{"formula": "rock-salt vanadium mononitride", "sg": "Fm-3m, cubic", "xc": "DFT (PBE)", "density [g/cm³]": 6.186, "mean distance to the nearest neighbour [Å]": 2.058, "lattice constant a [Å]": 4.116, "mean distance from the V site to its 6 nearest neighbours [Å]": 2.058, "measured": "density = 6.11 g/cm³ (cubic), a = 4.14 Å (cF8)"}
{"formula": "In5BN6", "sg": "Pmm2, orthorhombic", "xc": "DFT (PBE)", "density [g/cm³]": 6.535, "mean distance to the nearest neighbour [Å]": 1.976, "lattice constant a [Å]": 3.438, "lattice constant b [Å]": 10.31, "lattice constant c [Å]": 4.796, "mean distance from the B site to its 4 nearest neighbours [Å]": 1.758}
{"formula": "ZnHfO3", "sg": "Cm, monoclinic", "xc": "DFT (PBE)", "density [g/cm³]": 7.597, "mean distance to the nearest neighbour [Å]": 1.981, "lattice constant a [Å]": 14.04, "lattice constant b [Å]": 3.228, "lattice constant c [Å]": 5.823, "β of the conventional cell [°]": 104.7}
{"formula": "TaVS5", "sg": "Pm", "xc": "DFT (PBE)", "density [g/cm³]": 3.364, "mean distance to the nearest neighbour [Å]": 2.220, "lattice constant a [Å]": 4.789, "lattice constant b [Å]": 4.274, "lattice constant c [Å]": 9.466, "β of the conventional cell [°]": 92.01}
{"formula": "InGa2PAs2", "sg": "I-4m2, tetragonal", "xc": "DFT (PBEsol)", "density [g/cm³]": 5.125, "mean distance to the nearest neighbour [Å]": 2.451, "lattice constant a [Å]": 4.038, "lattice constant c [Å]": 17.29, "mean distance from the As site to its 4 nearest neighbours [Å]": 2.523}
{"formula": "Ga4Sb2AsP", "sg": "P-42m, tetragonal", "xc": "DFT (PBE)", "density [g/cm³]": 5.011, "mean distance to the nearest neighbour [Å]": 2.513, "lattice constant a [Å]": 5.919, "lattice constant c [Å]": 5.943, "mean distance from the Ga site to its 4 nearest neighbours [Å]": 2.569}
{"formula": "Ge2Si3C5", "sg": "P3m1", "xc": "DFT (PBE)", "density [g/cm³]": 4.271, "mean distance to the nearest neighbour [Å]": 1.922, "lattice constant a [Å]": 3.167, "lattice constant c [Å]": 12.96, "mean distance from the Ge site to its 4 nearest neighbours [Å]": 1.969}
{"formula": "Hf3ZrS8", "sg": "P-42m, tetragonal", "xc": "DFT (PBEsol)", "density [g/cm³]": 6.197, "mean distance to the nearest neighbour [Å]": 2.504, "lattice constant a [Å]": 6.155, "lattice constant c [Å]": 6.246, "mean distance from the S site to its first shell of neighbours [Å]": 2.888}
{"formula": "Ti2AlAs3", "sg": "P-6m2, hexagonal", "xc": "DFT (PBEsol)", "density [g/cm³]": 5.533, "mean distance to the nearest neighbour [Å]": 2.581, "lattice constant a [Å]": 3.565, "lattice constant c [Å]": 9.475, "mean distance from the Ti site to its 6 nearest neighbours [Å]": 2.579}
{"formula": "Ni2OSe", "sg": "R-3m, rhombohedral", "xc": "DFT (PBEsol)", "density [g/cm³]": 7.758, "mean distance to the nearest neighbour [Å]": 2.194, "lattice constant a [Å]": 3.165, "lattice constant c [Å]": 15.72, "mean distance from the Ni site to its 3 nearest neighbours [Å]": 2.133}
{"formula": "PtNiSi", "sg": "F-43m", "case": "+1.5% biaxial strain in the (110) plane", "xc": "DFT (PBEsol)", "density [g/cm³]": 11.27, "mean distance to the nearest neighbour [Å]": 2.360, "shortest distance from Si to its first shell of neighbours [Å]": 2.356, "longest distance from Si to its first shell of neighbours [Å]": 2.407, "strain normal to the (110) plane [%]": -1.877}
{"formula": "HfMoS4", "sg": "P-6m2", "xc": "PBE+D3(BJ)", "density [g/cm³]": 5.791, "mean distance to the nearest neighbour [Å]": 2.478, "lattice constant a [Å]": 3.329, "lattice constant c [Å]": 12.03, "mean distance from the Hf site to its 6 nearest neighbours [Å]": 2.513}